Calculated properties

| Compound | Symmetry | Functional | Volume [Å³/atom] |
|---|---|---|---|
| Sn₂IrNiCa₂ | Ibam, no. 72 | r2SCAN meta-GGA | 22.8 |
| Al₄ZnFe₁₅ | P4/mmm, no. 123 | r2SCAN meta-GGA | 12.1 |
| Pt₉PdY₂ | P4/mmm, no. 123 | r2SCAN meta-GGA | 16.5 |
| Pt₂Co | I4₁/amd, no. 141 | r2SCAN meta-GGA | 14.2 |
| SnAuBaGe₂ | I4mm, no. 107 | r2SCAN meta-GGA | 24.8 |
| PaCe₃Li₃Se₈ | R3̄m, no. 166 | r2SCAN+rVV10 | 26.6 |
| FeCa₂O₄ | Cmce, no. 64 | r2SCAN+U | 11.9 |
| HfCe₂Rb₃Se₆ | C2/m, no. 12 | r2SCAN+rVV10 | 30.5 |
| Al₃MnY₂ | R3̄m, no. 166 | r2SCAN meta-GGA | 20.1 |
| NpAgRbCl₆ | P3̄1c, no. 163 | r2SCAN+rVV10 | 32.6 |
| C16H36Cu2F12N6O4P2 | P-1 | r2SCAN+rVV10 | 8.7 |
| RbLi4Cu3Cl12 | Im-3 | r2SCAN meta-GGA | 20.5 |
| AlGaZrSc | P2/m, no. 10 | r2SCAN meta-GGA | 18.9 |
| ThCr2Si2-type Ir₂HoSi₂ | - | r2SCAN meta-GGA | 16.2 |
| AgSrBa₄ | P2₁/m, no. 11 | r2SCAN meta-GGA | 55.0 |
| V₈ZnMg₃O₁₆ | C2, no. 5 | r2SCAN+U | 10.7 |